First-principles data

ZrO$_2$ (100) [Pca2$_1$]/Sc$_4$C$_3$ (100) [I-43d]
functional: r2SCAN+rVV10
interface dipole: 1.55 eV

YIr$_2$ (111) [Fd-3m]/MgF$_2$ (101) [P4$_2$/mnm]
functional: r2SCAN+rVV10
interface dipole: 0.57 eV

TeO$_2$ (101) [P4$_1$2$_1$2]/Ba$_2$ZnN$_2$ (001) [I4/mmm]
functional: r2SCAN+rVV10
interface dipole: 3.17 eV

PtSTe/PbI$_2$ van der Waals heterostructure
functional: r2SCAN+rVV10
interface dipole: 0.04 eV

P63/mcm Zr5Al3C(0001) on P-62m CaAgAs(10-10)
functional: r2SCAN+rVV10
interface dipole: -0.09 eV

BiTeBr/In2Se3-tet van der Waals heterostructure
functional: r2SCAN+rVV10
remark: unreliable, as it has next to no gap
interface dipole: 0.009 eV

ZnSnP$_2$ (101) [I-42d]/ZnGeP$_2$ (101) [I-42d]
functional: r2SCAN+rVV10
interface dipole: -0.37 eV

Cu$_2$O (110) [Pn-3m]/InGaAs$_2$ (100) [P-4m2] [zincblende (110)]
functional: r2SCAN+rVV10
interface dipole: -0.08 eV

MgAl$_2$S$_4$/MoSe$_2$ van der Waals heterostructure
functional: r2SCAN+rVV10
interface dipole: -0.093 eV

Ni$_2$Ge (101) [Pnma]/CuRhO$_2$ (10-14) [R-3m]
functional: r2SCAN+rVV10
interface dipole: -0.97 eV

Cu2ZnGeS4(001) (I-42m) with a Ni3Sn4(100) (C2/m) overlayer
functional: r2SCAN+rVV10
interface dipole: 0.04 eV

TmAu (110) [Pm-3m]/GaAsO$_4$ (01-12) [P3$_1$21]
functional: r2SCAN+rVV10
interface dipole: -1.23 eV

Bi2Te3 on MoSSe
functional: r2SCAN+rVV10
interface dipole: -0.006 eV

P-6m2 LiPd(0001) on R-3c GaF3(0001)
functional: r2SCAN+rVV10
interface dipole: -2.25 eV

Ge$_4$As$_2$Te$_7$ (0001) [R-3m]/ZrO$_2$ (111) [Fm-3m]
functional: r2SCAN+rVV10
interface dipole: -0.16 eV

LiNbO$_2$ (0001) [P6$_3$/mmc]/SrCaSn (001) [Pnma]
functional: r2SCAN+rVV10
interface dipole: -1.56 eV

NbAs (001) [I4$_1$md]/BaSe$_3$ (001) [P-42$_1$m]
functional: r2SCAN+rVV10
interface dipole: -0.44 eV

B$_6$P (0001) [R-3m]/Ca$_2$Pt$_3$O$_8$ (0001) [R-3m]
functional: r2SCAN+rVV10
interface dipole: 2.38 eV

Sb$_2$TeSe$_2$ (0001) [R3m]/NaErS$_2$ (0001) [R-3m]
functional: r2SCAN+rVV10
interface dipole: 0.78 eV

Bi$_2$Te$_2$Se/WSe$_2$ van der Waals heterostructure
functional: r2SCAN+rVV10
interface dipole: 0.036 eV

NbAs (001) [I4$_1$md]/Zr$_3$GeO$_8$ (001) [I-42m]
functional: r2SCAN+rVV10
interface dipole: 0.00 eV

MgAl$_2$S$_4$/HfNBr van der Waals heterostructure
functional: r2SCAN+rVV10
interface dipole: 0.01 eV